First-principles data

r2SCAN+rVV10 on rev-vdW-DF2 geometries gives an ordered monolayer of the carboxylic acid C13H26O2 (R-COOH → RCOO* + ½ H2, R = dodecyl) on adsorbate-free ZrN(100) (3.82 molecules per square nanometre, with 2 in the computational cell) (remark: not checked against measurements) a per-molecule reaction energy ΔEr (from the uncoated surface and gaseous reactant, ΔEr < 0 favorable) of -4.11 eV and a work function of the unfunctionalized surface of 2.29 eV. optB88-vdW on rev-vdW-DF2 geometries predicts that an ordered monolayer of the alcohol C12H26O (R-OH → RO* + H*, R = dodecyl, H* on a surface anion) on clean rutile SnO2 (110) surface (4.66 molecules per square nanometre, with 2 in the computational cell) (remark: not checked against measurements; sensitive to the slab's thickness; protons moved, so the layer isn't quite the equation's product) has a per-molecule reaction energy ΔEr (from the uncoated surface and gaseous reactant, ΔEr < 0 favorable) of -2.74 eV. BEEF-vdW on rev-vdW-DF2 geometries predicts that an ordered monolayer of the phosphonic acid C4H11O3P (R-PO(OH)2 → RPO3H* + ½ H2, R = butyl) on clean palladium (111) surface (5.09 molecules per square nanometre, with 1 in the computational cell) (remark: not checked against measurements; r2SCAN+rVV10's magnetism here may be an artefact) has a per-molecule reaction energy ΔEr (from the uncoated surface and gaseous reactant, ΔEr < 0 favorable) of -0.39 eV and a work function of the unfunctionalized surface of 5.48 eV. r2SCAN+rVV10 on rev-vdW-DF2 geometries gives an ordered monolayer of the thiol C4H10S (R-SH → RS* + ½ H2, R = butyl) on bare Nb(110) (4.34 molecules per nm², 1 per cell) (remark: not checked against measurements) a per-molecule reaction energy ΔEr (from the uncoated surface and gaseous reactant, ΔEr < 0 favorable) of -3.25 eV and a work function of the unfunctionalized surface of 4.67 eV.